Calculated properties

[r²SCAN] interstitial Pt impurity in hydrogenated silicon carbonitride dielectric (amorphous SiCN:H, [H] = 39 at.%), charge -1, mean over cells' lowest sites (remark: this method missed its lab check; the glass is a bond-switching model): shortest Pt–X distance (X = any atom) = 2.00 Å
[rev-vdW-DF2//r2SCAN+rVV10] sixfold-coordinated site on the α-AlF3 (01-12) surface, reaction Al* + F* + HCl(g) → AlCl* + HF(g) at a top Al atom (originally bonded to 6 F), 1.92 nm² cell (remark: not checked against measurements): reaction energy for uptake of the ligand = 0.35 eV
[RPBE ΔSCF on r2SCAN+rVV10 geometries] bare cubic TaN(100), distorted, C atom (bonded to 3 H and C; one of 2 alike) of intact adsorbed ZnEt2, coverage 0.65 per nm² (remark: its lab check passed, but had no case like this; the thin slab distorts; the surface is metastable, as it has a lower form; the slab is probably too thin, so it may be 0.4 eV off): C 1s binding energy (referenced to the Fermi level, calibrated to one measured line) = 285.49 eV
[r²SCAN] non-crystalline In–Ga–Zn oxide with [In]:[Ga]:[Zn] = 5:1:3, O atom (bonded to 2 In and 1 Zn; 2.96 Å from the defect) at an O vacancy holding one H (charge -1; as H on metal; the missing O was bonded to 2 In and 2 Zn; nearest metals In at 1.6 Å, In at 2.0 Å, Zn at 2.1 Å, Zn at 3.2 Å and Zn at 3.5 Å) (remark: such values missed their lab check; a learned potential made the glass; metals trap two of the electrons, and in HSE06 such forms are almost never as stable as charge +1; the sign means little, as η is near 1): ¹⁷O QCC (C_Q) = -3.09 MHz, EFG asymmetry parameter η = 0.94
[G0W0@ωB97X-D3(BJ)//ωB97X-D3(BJ)] gaseous PCl2(NHtBu), name: (tert-butylamino)dichlorophosphine: binding energy of occupied level 1, counted from the highest, with levels of like energy grouped = 9.6 eV, binding energy of occupied level 2, counted from the highest, with levels of like energy grouped = 10.0 eV, binding energy of occupied level 3, counted from the highest, with levels of like energy grouped = 11.1 eV, binding energy of occupied level 4, counted from the highest, with levels of like energy grouped = 11.8 eV, binding energy of occupied level 5, counted from the highest, with levels of like energy grouped = 11.9 eV, binding energy of occupied level 6, counted from the highest, with levels of like energy grouped = 12.4 eV
[RPBE//r2SCAN+rVV10] MnCl2(10-14) slab, reaction Mn* + NMe3(g) → Mn(NMe3)* at a top Mn atom (originally bonded to 5 Cl), 1.58 nm² cell (remark: not checked against measurements): reaction energy for uptake of the ligand = -0.31 eV
[LAK on r2SCAN geometries] amorphous In-Zn mixed oxide with a molar In-to-Zn ratio of 1:2, O atom (bonded to 2 In and 2 Zn; 3.34 Å from the defect) at an O vacancy (charge 0; the missing O was bonded to 2 In and 1 Zn; nearest metals Zn at 1.6 Å, In at 1.7 Å, In at 1.8 Å, In at 3.3 Å and Zn at 3.6 Å) (remark: such values missed their lab check; a learned potential made the glass): ¹⁷O QCC (C_Q) = 1.64 MHz
[r2SCAN molecular dynamics] GaSb(110) surface without adsorbates, recoil ejection of Sb from the surface, kick along the outward normal to the Sb atom, which has 3 Sb-Ga bonds to the surface and is outermost, 1.58 nm² cell at 0 K, one trajectory after a recoil of 7.927 eV: net potential-energy increase ΔEp after 15.53 fs = 0.68 eV, net potential-energy increase ΔEp after 32.18 fs = 2.00 eV, net potential-energy increase ΔEp after 47.83 fs = 3.08 eV, net potential-energy increase ΔEp after 69.57 fs = 3.95 eV, net potential-energy increase ΔEp after 95.33 fs = 4.69 eV, net potential-energy increase ΔEp after 125.38 fs = 5.15 eV
[r2SCAN ΔSCF on r2SCAN+rVV10 geometries] clean Ir(111) surface, N atom (bonded to 2 H and C, and to Ir of the surface) of intact adsorbed MeNH2, coverage 0.98 per nm² (remark: its lab check passed, but had no case like this): N 1s binding energy (referenced to the Fermi level, calibrated to one measured line) = 399.94 eV
[harmonic transition-state theory on RPBE//rev-vdW-DF2] the reaction Hf(CH3O)(MeCp)2(CH3)* → Hf(cyclo[C(CH2)CHCHCHCH])(CH3O)(MeCp)(CH3)* + H* on Hf/N-terminated HfN(100) (remark: the reactant is unbound in this method, so this means little): log10(k1/s⁻¹), forward step, T = 200 °C = -1.7, log10(k1/s⁻¹), forward step, T = 300 °C = 0.7, log10(k1/s⁻¹), forward step, T = 400 °C = 2.3
[G0W0@ωB97X-D3(BJ)//ωB97X-D3(BJ)] gaseous CH3CCl3, name: 1,1,1-trichloroethane: binding energy of occupied level 7, counted from the highest, with levels of like energy grouped = 19.8 eV
[r²SCAN] 4H-silicon carbide, Ru in an interstitial position, net spin 1 μB at charge +1 and 0 μB at charge 0, in a metastable form at charge 0 (remark: one charge is never the lowest (negative U); a lower electronic state was found; the carrier changes its orbital on the way; such barriers missed their lab check, and real ones can be far lower): nonradiative electron capture barrier in the Marcus approximation, charge state +1 before capture = 0.01 eV, hole capture barrier Eb (classical, CCD, initial charge state q = 0) = 1.59 eV, non-radiative hole-capture barrier by Marcus theory, starting from charge state 0 = 1.05 eV
[PBE0-D3(BJ)/SMD//B3LYP-D4] Ga–As bond-breaking step in the wet etching of GaAs (modeled by the Ga(OH)2(H2O)-AsH2 cluster) by CH3COOH(aq), 3 further explicit waters, etchant at 1 mol/L, a path on which the metal first binds the new group (remark: this method missed its lab check; includes the metal's uptake of water; the metal may hold too few waters): relative Gibbs energy of intermediate 1 (bond intact, new group other than H2O on the metal center, 25 °C, separated reactants = 0) = -21.0 kJ/mol, free energy of the hydrogen-transfer transition state TS2 with respect to the isolated reactants at 25 °C = 43.8 kJ/mol
[HSE06 on r2SCAN geometries] amorphous In-Ga mixed oxide with a molar In-to-Ga ratio of 3:1, O atom (bonded to 2 In and 1 Ga; 2.80 Å from the defect) at an O vacancy holding one H (charge -1; as H on metal; the missing O was bonded to 2 In and 2 Ga; nearest metals Ga at 1.8 Å, In at 2.3 Å, In at 2.6 Å, Ga at 3.4 Å and Ga at 3.5 Å) (remark: such values missed their lab check; a learned potential made the glass; the structure isn't a minimum in HSE06; it may ionize in a larger cell; metals trap two of the electrons, and in HSE06 such forms are almost never as stable as charge +1; includes a lasting rearrangement of the glass): ¹⁷O QCC (C_Q) = 5.31 MHz
[harmonic transition-state theory on r2SCAN+rVV10//rev-vdW-DF2] formation of SiHCl2* and H* from SiH2Cl2* on the Ni/Si-terminated NiSi(111) slab with Cl preadsorbed at an areal density of 6.9 nm⁻², 1.16 nm² cell (remark: the same calculation in rev-vdW-DF2 missed its lab check on clean surfaces' barriers; the layer rearranges into a higher form than its reference, and a lower one may exist): log10 of the reverse rate constant in s⁻¹ at 300 °C, per site at unit coverages = 7.4
[HSE06] zinc-blende SiGe [F-43m], Fe on Si's site, an ordered alloy, charge -2, spin 2, about Td symmetry, nucleus: Ge with 3 Si at 2.38 to 2.39 Å and 1 Fe at 2.43 Å, 2.43 Å from the atom with the most spin, mean of 4 alike (remark: the isotropic part lacks core polarization): smallest-magnitude principal value of the ⁷³Ge hyperfine tensor = -6.45 MHz, ⁷³Ge hyperfine principal value A2 (ordered by magnitude) = -6.45 MHz, ⁷³Ge principal hyperfine coupling constant (largest in magnitude) = -9.65 MHz
[RPBE ΔSCF on r2SCAN+rVV10 geometries] clean Mo(110) surface, Si atom (bonded to 2 Cl, and to 3 Mo of the surface) of intact adsorbed SiCl2, coverage 0.89 per nm² (remark: not checked against measurements; at best metastable, as a reacted form is lower): work-function-corrected Si 2p3/2 binding energy shift vs. Si with 2 bonded Cl neighbours in SiCl2 vapour (Φ of the adsorbate-free surface added) = -4.57 eV
[RPBE on r2SCAN geometries] RhSi [Pnma], Co migration by the vacancy mechanism, on Si's site, paired with a vacancy of Si, axes b < a < c, rich limits set by the pure elements or spontaneous vacancies, ignoring other compounds (remark: the same calculation in r2SCAN missed its lab check; diffusion in real samples may be far faster): Q with thermal equilibrium vacancies (Rh-rich limit) = 1.59 eV, Q with thermal equilibrium vacancies (Si-rich limit) = 3.17 eV
[DD-PBE0 on HSE06 geometries] monoclinic hafnium dioxide, Y-Sn pair (Y_Hf–Sn_Hf), charge +1, spin 1, about C1 symmetry, nucleus: O with 2 Hf at 2.11 to 2.20 Å and 1 Y at 2.25 Å, with the most spin: ¹⁷O Fermi contact term = -20.1 MHz, ¹⁷O anisotropic HFCC A_aniso (A∥ = A_iso + 2A_aniso) = -57.5 MHz, ¹⁷O quadrupole coupling constant = -13.8 MHz, spin density integrated over the atom's Voronoi cell = 0.768 electrons
[HSE06] monoclinic gallia, substitutional Ag impurity at the Ga site, charge +1, spin 1/2, on the Ga site with 6 O at a mean 2.00 Å, about C1 symmetry, nucleus: O with 3 Ga at 1.87 to 2.04 Å and 1 Ag at 2.22 Å, 4.36 Å from the atom with the most spin: ¹⁷O Fermi contact term = -50.1 MHz, ¹⁷O anisotropic HFCC A_aniso (A∥ = A_iso + 2A_aniso) = -28.9 MHz, ¹⁷O quadrupole coupling constant = -1.91 MHz, EFG asymmetry parameter η = 0.58, spin density integrated over the atom's Voronoi cell = 0.170 electrons, s contribution to the site's PAW-sphere spin magnetisation = 0.007 electrons
[LC-ωPBE-D3(BJ)/SMD//B3LYP-D4] wet-etch step in which aqueous HF2⁻ breaks the Ge-Si bond of the SiGe cluster model Ge(SiH3)(OH)2-SiH3, 6 further explicit waters, etchant at 1 mol/L, associative path (remark: this method missed its lab check; ωB97M-V's barriers for Ge and SiGe are far above those from measured etch rates): ΔG‡ at 25 °C (maximum rise in G from the reactants or any prior minimum) = 148.2 kJ/mol, log10 of the Eyring rate constant per bond (s⁻¹) at 25 °C and 1 M etchant = -13.2
[ωB97X-D3(BJ)] gas-phase ligand exchange Cu(P(CH3)3)(acac) + AlH3 → CuH(P(CH3)3) + AlH2(acac), acac: acetylacetonate: S(products) − S(reactants) at 298 K and 1 bar = -3.4 J/(mol K)
[rev-vdW-DF2] Rh(C2H4)2(acac) adsorbed on Rh(211) precovered with 11.2 H per nm², 1.78 nm² cell, acac: acetylacetonate: sum of net atomic Bader charges over the adsorbate = -0.02 e, adsorbate-induced work function change = -1.18 eV, highest-frequency harmonic mode of the adsorbate = 3112 cm⁻¹
[PW6B95-D3(BJ)//ωB97X-D3(BJ)] the reactant complex of the gas-phase protolysis ScCp2Cl + CH3OH → Sc(CH3O)Cp2 + HCl, singlet (remark: not checked against measurements): enthalpy minus the summed enthalpies of the isolated reactants, all at 298 K = -77.9 kJ/mol
[r²SCAN] InP (indium(III) phosphide) [F-43m, no. 216], Sn_In at the P core of the 30° Shockley partial dislocation, Burgers vector 1/6⟨112⟩, line along ⟨110⟩, glide plane (111), core structure: glide set, with its core atoms paired along the line, one defect per 16.7 Å of line: shortest bond length of Sn at the dislocation core in the +1 charge state = 2.49 Å, Löwdin atomic charge of Sn at the dislocation core (defect charge state +1) = 0.60 e, distance from the dislocation core center to the most stable site, q = +1 = 6.5 Å, Voronoi excess volume, before segregation, of its most favourable core site at charge +1 = -2.6 %
[HSE06 (partly with r2SCAN force constants) + T-matrix and Boltzmann transport] ZnO (zinc(II) oxide), substitutional Pt impurity at the Zn site, charge -1, 1 unpaired electron, Pt relaxed off the site, no free-carrier scattering, 1e20 defects/cm³ (remark: the same calculation in r2SCAN missed its lab check on dopants that give free carriers; the defect's scattering is probably a little low; leaves out scattering by the defect's spin or reorientation): lattice thermal conductivity perpendicular to the c axis at 300 K = 22.7 W m⁻¹ K⁻¹, κL ∥ c at 300 K = 24.8 W m⁻¹ K⁻¹
[PBEsol] hydroxylated α-Al2O3(0001) slab bearing 15.3 bridging OH per square nanometer of surface, band of the C-C stretch of CH bonded to two C (mixed with the bend of CH bonded to two C; the 2nd highest in wavenumber of 3 such; one mode per cell) at the reacting site after the step O-H* + SiPh(OMe)3 → O-SiPh(OMe)2* + MeOH, 1.4 nm² cell (remark: such values missed their lab check in r2SCAN+rVV10; the product may have lower forms): harmonic frequency = 1287 cm⁻¹
[r²SCAN] amorphous In-Ga oxide (In:Ga = 1:5), Ga atom (neighbours O at 1.91, 1.96, 1.98 and 2.05 Å; H at 1.58 Å; nearest metal Ga at 2.91 Å; 1.58 Å from the defect) at an O vacancy with one H 2.2 Å away (charge -1; as H on metal; the missing O was bonded to 3 Ga; the metals nearest to the vacant site are Ga at 1.5 Å, Ga at 1.6 Å, Ga at 2.2 Å, In at 3.2 Å and Ga at 3.4 Å) (remark: such values missed their lab check; a learned potential made the glass; metals trap two of the electrons, and in HSE06 such forms are almost never as stable as charge +1): nuclear quadrupole coupling constant C_Q of ⁷¹Ga = -26.1 MHz, EFG asymmetry parameter η = 0.54
[r2SCAN+rVV10] β-Si3N4(0001) with 6.0 NH2 and 6.0 NH per nm², band of the rock of NH2 bonded to Si (mixed with the motion of the slab's own bonds; Si-N stretch of NH2 bonded to Si; the higher in wavenumber of 2 such; 5 modes per cell) at the reacting site before the step N-MoF5* + N2H4 → N-MoF4(NHNH2)* + HF (earlier: MoF6 binds at N-H and loses F as HF; one surface proton had also moved), 1.5 nm² cell (remark: not checked against measurements): IIR per cell (E ⊥ surface) = 35 km/mol
[r2SCAN ΔSCF on r2SCAN+rVV10 geometries] bare (110) face of In0.5Ga0.5As, surface Ga atom (bonded to 2 As, and to O of the adsorbate; 1.1 Å below the adsorbate-free surface's top heavy atom) beside reacted O3 (split into O2 (on As and Ga) and O (on As and Ga)), coverage 0.69 per nm² (remark: its lab check passed, but had no case like this; the alloy is an ordered stand-in; its calibration, in a metal, may not carry over; other products may be lower): EB(Ga 2p3/2) (adsorbate-free surface E_vac = 0, calibrated to one experimental line) = 1122.26 eV
[r²SCAN] AlSb [F-43m], Cd on Al's site at the Al core of the 90° Shockley partial, Burgers vector 1/6⟨112⟩, line along ⟨110⟩, glide plane (111), core structure: glide set, with the double-period reconstruction, one defect per 17.5 Å of line: shortest bond length of Cd at the dislocation core in the -1 charge state = 2.81 Å, Löwdin atomic charge of Cd at the dislocation core (defect charge state -1) = 1.19 e, distance from the dislocation core center to the most stable site, q = -1 = 3.4 Å, Voronoi excess volume, before segregation, of its most favourable core site at charge -1 = 5.9 %
[r2SCAN+rVV10] glassy HfSiO4, reaction Si-O + CH3OH → Si-OCH3 + H-O of one molecule with one Si-O bond, at one 1.6 Å bond picked for a low transition state, with the attacked Si bonded to 4 O, and the leaving O to 2 Si at an angle of 130° to the bond, in the product (remark: a learned potential made the glass; the molecule splits at another bond first; the attacked bond doesn't fully break): distance of the departing oxygen atom from the attacked silicon atom = 1.87 Å, Si(attacked)–O(molecule) distance = 1.63 Å, distance of the transferred hydrogen atom from the molecule's oxygen atom = 2.85 Å, distance between the leaving O and the transferred H = 1.00 Å